gas-phase dissociative electron attachment e⁻ + GaHEt2 → GaHEt⁻ + C2H5
functional: PBE0-D3(BJ)//ωB97X-D3(BJ)
remark: not checked against measurements
thermochemical threshold energy at 0 K: 1.87 eV

the gas-phase dissociative electron attachment e⁻ + RhCl2Br → RhCl2⁻ + Br
functional: r2SCAN-D4//ωB97X-D3(BJ)
remark: not checked against measurements; a ground state's spin is unsure
thermochemical threshold energy at 0 K: -1.29 eV

the gas-phase ion-pair formation e⁻ + TaCl2(OH) → TaCl(OH)⁺ + Cl⁻ + e⁻
functional: r2SCAN-D4//ωB97X-D3(BJ)
remark: not checked against measurements; a ground state's spin is unsure
thermochemical threshold energy at 0 K: 8.61 eV

gas-phase dissociative electron attachment e⁻ + Ir(NMe2)2 → Ir(NMe2) + NMe2⁻
functional: ωB97M-V//ωB97X-D3(BJ)
remark: not checked against measurements
thermochemical threshold energy at 0 K: 2.82 eV

the gas-phase dissociative ionization e⁻ + Si(O)HBr → Si(O)H⁺ (rearranged) + Br + 2 e⁻
functional: B2GP-PLYP-D3(BJ)//ωB97X-D3(BJ)
remark: not checked against measurements
thermochemical threshold energy at 0 K: 10.01 eV

gas-phase dissociative ionization e⁻ + SiMe3(nPr) → SiMe3⁺ + nPr + 2 e⁻
functional: B2GP-PLYP-D3(BJ)//ωB97X-D3(BJ)
remark: not checked against measurements
thermochemical threshold energy at 0 K: 9.88 eV

gas-phase ion-pair dissociation e⁻ + LuBr₃ → LuBr₂⁺ + Br⁻ + e⁻
functional: CCSD(T)//ωB97X-D3(BJ)
remark: not checked against measurements
thermochemical threshold energy at 0 K: 8.16 eV

the gas-phase ion-pair formation e⁻ + YCl2I → YCl2⁺ + I⁻ + e⁻
functional: r2SCAN-D4//ωB97X-D3(BJ)
remark: not checked against measurements
thermochemical threshold energy at 0 K: 7.39 eV

gas-phase dissociative electron attachment e⁻ + Te(SiMe3) → Te + SiMe3⁻
functional: ωB97M-V//ωB97X-D3(BJ)
remark: not checked against measurements
thermochemical threshold energy at 0 K: 2.05 eV

H-loss channel forming InH(NiPr₂)⁻ in DEA to gaseous InH₂(NiPr₂)
functional: r2SCAN-D4//ωB97X-D3(BJ)
remark: not checked against measurements
thermochemical threshold energy at 0 K: 1.28 eV

the gas-phase dissociative electron attachment e⁻ + BOF2 → BOF⁻ + F
functional: ωB97M-V//ωB97X-D3(BJ)
remark: not checked against measurements
thermochemical threshold energy at 0 K: 3.24 eV

the gas-phase dissociative ionization e⁻ + OsCl4 → OsCl3⁺ + Cl + 2 e⁻
functional: CCSD(T)//ωB97X-D3(BJ)
remark: not checked against measurements; a ground state's spin is unsure
thermochemical threshold energy at 0 K: 11.54 eV